First-principles data

At the PBEsol ΔSCF on r²SCAN+rVV10 geometries level, a C atom (in C7H18NSi, which has no bond to the surface; bonded to 2 H, N and C; one of 2 alike) of reacted trimethyl(pyrrolidino)silane (turned into C7H18NSi (with H from the slab, with no bond to the surface)) on amorphous SiO₂ with a surface OH density of 4.1 nm⁻² (adsorbed at an areal density of 0.69/nm²) (remark: its lab check passed, but had no case like this; one small patch, and a learned potential made the glass; the surface is metastable, as it has a lower form; other products may be lower) shows a C 1s core ionization energy (relative to the vacuum level of the surface with no adsorbate, calibrated using one experimental peak) of 291.68 eV.